{"formula": "rhombohedral CsNa2Sb", "sg": "R-3m, No. 166", "xc": "PET-MAD-S 1.6 (machine-learned potential)", "V/N [A^3/atom]": 37}